Calculated properties

Crystal  Symmetry  Functional  Highest polar LO phonon frequency [cm-1]
Tb5O10Se2Cl3  C2/m, No. 12  r2SCAN  946
R-Nb2O5  C2/m, No. 12  r2SCAN  988